Simulation summary

| compound | symmetry | system | method | surface energy σ [J/m2] |
|---|---|---|---|---|
| RaB2O4 | #12 | (20-1) facet | r2SCAN+rVV10 | 0.52 |
| Cu6IrO8 | #71 | (101) facet | r²SCAN | 1.04 |